Simulation summary

Q: What does r2SCAN+rVV10+SOC give for AsSb3Se3Te3 in Pm?
A: The volume is 29.4 Å³ per atom.

Q: What does PET-MAD-S 1.6 (machine-learned potential) give for TlKH2Br4 in I422, no. 97?
A: The volume is 28.0 Å³ per atom.

Q: What does r2SCAN meta-GGA give for TiZrBa2O6 in Fm-3m, no. 225 (ε_[111] = +1.5%, uniaxial)?
A: The volume is 13.8 Å³ per atom.

Task: estimate the HSE06 hybrid DFT result for Pd4Mo in R-3m, no. 166.
Answer: volume 14.9 Å³ per atom

Q: What does AM05 give for GaAl2B2Sb5 in R3m?
A: The volume is 24.5 Å³ per atom.

Q: What does MS1 give for ThHfSi2O8 in I-4m2, no. 119?
A: The volume is 12.1 Å³ per atom.

Task: estimate the r2SCAN meta-GGA result for Sn2LiI5 in C2, no. 5.
Answer: volume 40.1 Å³ per atom

Q: What does AM05 give for Cu6AgPt in P4/mmm, no. 123?
A: The volume is 12.5 Å³ per atom.